## InGaZnO4 (amorphous, quench rate = 3 K/ps), Ga atom (bonded to 4 O; 3.61 Å from the defect) at an O vacancy (charge +2; the missing O was bonded to 3 In; nearest metals In at 1.9 Å, In at 2.3 Å, In at 2.3 Å, Ga at 3.0 Å and Ga at 3.5 Å)
DFT (r2SCAN) results
remark: such values missed their lab check; a learned potential made the glass
quadrupole coupling C_Q of ⁷¹Ga: -22.7 MHz
field-gradient asymmetry η: 0.83